First-principles data

Compound & Symmetry & Case & Method & Remark & Result \\
\hline
gas-phase dissociative electron attachment e⁻ + GaMe3(OMe2) → GaMe2(OMe2)⁻ (as loosely held pieces) + CH3 & - & - & ωB97M-V//ωB97X-D3(BJ) & not checked against measurements & thermochemical onset at 0 K 2.58 eV \\
antipolar orthorhombic (Pbca) ZrO2 doped with 9.38 cat.% Ba, charge-compensated by oxygen vacancies on 4.69% of the O sites & - & zero pressure, one Zr29Ba3O61 SQS & HSE06 on r2SCAN+rVV10 geometries & not checked against measurements; the polar phase is strongly distorted & energy relative to the polar orthorhombic Pca2_1 phase 1.3 meV per formula unit \\
gaseous Mo(CO)4(SMe2) & - & name: tetracarbonyl(dimethyl sulfide)molybdenum & ωB97X-D3(BJ) & - & largest ∠C–Mo–S 172 deg \\
Ta single atom + V_Se(top) + V_Se(bottom), nearest pair, in free-standing 1T-HfSe2 monolayer & - & - & r2SCAN+rVV10 & this method missed its lab check; the empty opening is metastable & E_ads at the most favorable site, referenced to the isolated atom, positive for binding 5.79 eV; ΔETS for atom permeation, referenced to the gas-phase atom -4.47 eV; adsorption energy at the most stable site relative to bulk Ta, negative if more stable than the bulk 2.51 eV; E_f of the penetration transition state (μ_Ta = bulk Ta) 3.83 eV; energy at the global minimum site vs. adatom on the pristine sheet -0.99 eV; transition-state energy for passing through the sheet, relative to an adatom on the pristine sheet 0.32 eV \\
cubic AlN (aluminium nitride) & F-43m & S on N's site at the intrinsic stacking fault on (111), in the q = +1 charge state & r2SCAN (VASP) & - & net atomic charge of S from Bader analysis, site nearest the fault plane -1.7 e; distance from S on the site closest to the fault plane to its nearest Al neighbor 2.202 Å; distance of the S atom from its nominal position when occupying the site nearest the fault plane 0.02 Å; Bader charge of S far from the fault -1.7 e; minimum S–Al distance far from the fault plane 2.202 Å; off-center displacement of S far from the fault 0.02 Å \\
beta-Si3N4 & P63/m & O on N's site next to a vacancy of N, charge +1, spin 1/2, on the N site with 3 Si at a mean 1.73 Å and the N site with 3 Si at a mean 1.74 Å, about Cs symmetry, nucleus: Si with 3 N at 1.72 to 1.75 Å, 2.71 Å from the atom with the most spin & PBEsol on HSE06 geometries & this charge is never the stable one & local spin population from Voronoi analysis 0.158 electrons \\
gaseous TeBr(NH2) & - & name: amidobromotellurium & ωB97M-V//ωB97X-D3(BJ) & - & Te 5p character of the added electron's orbital in the geometry-optimised anion 65 %; Br 4p character of the added electron's orbital in the geometry-optimised anion 27 %; N 2p character of the added electron's orbital in the geometry-optimised anion 4 %; root-mean-square orbital radius r_rms of the excess electron (relaxed anion) 2.2 Å \\
a shorted capacitor of polar (Pca21) HfO2 (111) between Ru(0001) electrodes & - & 6 cation planes thick, hcp Ru strained to fit the film, abrupt single-domain model, polarization counted from cubic fluorite & HSE06 band edges on the r2SCAN+rVV10 line-up & this method missed its lab check & n-type Schottky barrier with polarisation pointing away from the interface 2.54 eV; electron Schottky barrier height with polarization pointing toward the interface 2.75 eV; p-type SBH (polarization away from the interface) 3.58 eV; p-type Schottky barrier with polarisation pointing towards the interface 3.37 eV \\
3C-SiC (F-43m) containing 1.5×10²¹ cm⁻³ of substitutional Al_C (3.12% of the C sublattice) & - & without spin-orbit coupling, periodic arrangement of neutral dopant atoms, undoped bulk r2SCAN cell dimensions & LAK on r2SCAN geometries & not checked against measurements & doping-induced energy shift of the lowest sublevel of the split minority-spin conduction band minimum -0.164 eV; share of the minority-spin CBM spectral weight carried by the lowest split level 30 %; doping-induced shift of the second-lowest level of the split conduction band edge (minority spin) 0.087 eV; host CBM character of the second-lowest CBM-derived minority-spin level 66 % \\
hydrogen interstitial in low-density a-InGaZnO4 with a density of 4.75 g cm⁻³ & - & 168-atom model no. 8 & HSE06 hybrid DFT & a learned potential made the glass; the activation energy is too high, to judge by measurements & macroscopic migration barrier, highest saddle on the easiest long-range path minus deepest-site energy, q = +1 1.89 eV \\
solid Ga(py)Cl2H & - & P-1 phase, molecular solid, 4 formula units in each primitive cell & r2SCAN-D4//rev-vdW-DF2 & the same calculation in rev-vdW-DF2 missed its lab check on differences between like compounds & electronic sublimation energy (no vibrational corrections) 108.0 kJ mol⁻¹; latent heat of sublimation at 298 K, estimated by subtracting 2RT from the static energy 103.1 kJ mol⁻¹; D4 dispersion contribution to the static sublimation energy 47.1 kJ mol⁻¹ \\
gas-phase reaction GaH2(OiPr) → GaH3 + Me2CO & - & - & ωB97M-V//PBE0-D3(BJ) & not checked against measurements; the saddle lies below the separated products & ΔH‡_298K for a single step 109.4 kJ mol⁻¹; activation Gibbs energy ΔG‡ at 298 K and 1 bar for a single step 112 kJ mol⁻¹; activation Gibbs energy ΔG‡ at 500 K and 1 bar for a single step 114 kJ mol⁻¹; activation Gibbs energy ΔG‡ at 700 K and 1 bar for a single step 115 kJ mol⁻¹ \\
bare p(2x2) Si(100) slab with buckled Si–Si dimers & - & band of the symmetric C-H stretch of CH2 bonded to C and N (the higher in wavenumber of 2 such; one mode per cell) at the reacting site after the step Hf(NEtMe)4 → Hf(NEtMe)3* + NEtMe*, 1.2 nm² surface cell & rev-vdW-DF2 & the product may have lower forms & harmonic normal-mode frequency 2882 1/cm \\
interstitial H in a non-crystalline In-Ga-Zn mixed oxide (In:Ga:Zn = 2:2:1 by moles of metal) & - & 168-atom cell, configuration 6, Fermi energy at the conduction band edge, ½H2 reference & HSE06 hybrid DFT & a learned potential made the glass; the activation energy is too high, to judge by measurements; corrected for the glass's own relaxation & E_f + Em (lowest formation energy, long-range migration barrier), q = +1 0.14 eV \\
Pt(MeCp)Me3 adsorbed on hydroxylated α-Al2O3(0001), with 15.3 bridging OH per nm² & - & coverage 0.73 per nm², intact & rev-vdW-DF2//r2SCAN+rVV10 & not checked against measurements & electronic adsorption energy ΔE_ads, exothermic negative -0.66 eV \\
orthorhombic I (elemental iodine) & Immm & r2SCAN-relaxed structure, a < b < c & r2SCAN with spin–orbit coupling & without dispersion, so weakly bound layers or chains may lie too far apart; the lattice has imaginary phonons at 295 K in one or more functionals & mean Fermi velocity vF 12.2 ×10⁵ m/s \\